crystal & case & theory & remark & result \\
\hline
a-InGaZnO (In:Ga:Zn = 3:2:1) & O atom (bonded to 2 Ga and 1 Zn; 3.69 Å from the defect) at interstitial H (charge +1; as a hydroxyl; nearest metals Ga at 2.5 Å, In at 2.7 Å, Zn at 2.8 Å, Ga at 3.1 Å and In at 3.1 Å) & LAK on r2SCAN geometries & such values missed their lab check; a learned potential made the glass; includes a lasting rearrangement of the glass & ¹⁷O quadrupole coupling constant (C_Q) 4.26 MHz \\
a-InGaO (In:Ga = 1:2) & O atom (bonded to 2 In and 1 Ga at 1.84 to 2.12 Å), defect-free, quenched sample 3 & r2SCAN with semicore states & such values missed their lab check; a learned potential made the glass & ¹⁷O quadrupole coupling constant (C_Q) 4.34 MHz \\
a-InGaZnO (In:Ga:Zn = 2:3:1) & O atom (bonded to 2 In and 1 Ga; 2.71 Å from the defect) at an O vacancy holding one H (charge +1; as H on metal; the missing O was bonded to 1 In, 2 Ga and 1 Zn; nearest metals Ga at 1.8 Å, Zn at 2.2 Å, In at 2.4 Å, Ga at 3.1 Å and Zn at 3.5 Å) & DFT (r2SCAN) & such values missed their lab check; a learned potential made the glass; includes a lasting rearrangement of the glass & ¹⁷O quadrupole coupling constant (C_Q) 4.95 MHz; electric field gradient asymmetry parameter 0.40 \\
a-GaZnO (Ga:Zn = 5:1) & O atom (bonded to 2 Ga and 1 Zn at 1.83 to 1.99 Å), defect-free, quenched sample 6 & LAK on r2SCAN geometries & such values missed their lab check; a learned potential made the glass & ¹⁷O quadrupole coupling constant (C_Q) 4.70 MHz \\
a-InGaO (In:Ga = 1:1) & O atom (bonded to 1 In and 2 Ga; 3.42 Å from the defect) at an O vacancy (charge +2; the missing O was bonded to 1 In and 2 Ga; nearest metals Ga at 2.2 Å, Ga at 2.3 Å, In at 2.5 Å, Ga at 2.8 Å and Ga at 3.6 Å) & DFT (r2SCAN) & such values missed their lab check; a learned potential made the glass & ¹⁷O quadrupole coupling constant (C_Q) 5.82 MHz; electric field gradient asymmetry parameter 0.17 \\
a-InGaZnO (In:Ga:Zn = 1:4:1) & O atom (bonded to 1 In and 2 Ga; 3.54 Å from the defect) at interstitial H (charge -1; as H on metal; nearest metals Ga at 1.6 Å, Ga at 2.1 Å, In at 3.1 Å, Ga at 3.3 Å and Ga at 3.4 Å) & HSE06 on r2SCAN geometries & such values missed their lab check; a learned potential made the glass; usually not the lowest form at this charge; includes a lasting rearrangement of the glass & ¹⁷O quadrupole coupling constant (C_Q) 4.00 MHz \\
a-GaZnO (Ga:Zn = 2:1) & O atom (bonded to 2 Ga and 1 Zn at 1.84 to 1.95 Å), defect-free, quenched sample 8 & r2SCAN with semicore states & such values missed their lab check; a learned potential made the glass & ¹⁷O quadrupole coupling constant (C_Q) 5.21 MHz \\
a-InZnO (In:Zn = 2:1) & O atom (bonded to 3 In; 3.44 Å from the defect) at interstitial H (charge -1; as H on metal; nearest metals Zn at 1.6 Å, Zn at 1.8 Å, Zn at 2.9 Å, In at 2.9 Å and In at 3.1 Å) & LAK on r2SCAN geometries & such values missed their lab check; a learned potential made the glass; usually not the lowest form at this charge & ¹⁷O quadrupole coupling constant (C_Q) 4.01 MHz \\